Formula & System & Method & Remark & ¹⁷O quadrupolar coupling constant C_Q [MHz] & EFG tensor asymmetry \\
\hline
am-InGaZnO$_{4}$ & O atom (neighbours Zn at 1.98 Å (which has 4 O), In at 2.08 Å (5 O), In at 2.13 Å (4 O), Ga at 2.32 Å (4 O); 2.23 Å from the defect) at an O vacancy (charge 0; the missing O was bonded to 1 In, 2 Ga and 1 Zn; nearest metals Ga at 1.5 Å, Ga at 1.7 Å, Zn at 2.2 Å, In at 2.4 Å and Ga at 3.5 Å) & r²SCAN & such values missed their lab check; a learned potential made the glass & 4.18 & 0.42 \\